Calculated properties

- interstitial B at the Σ7 (321)[-111] symmetric tilt grain boundary in CsCl-type NiAl, 1.09 solute atoms per nm²: DFT (PBEsol) (remark: not checked against measurements) E_seg at the most stable site vs. the same site type in bulk NiAl (negative if bound) -2.72 eV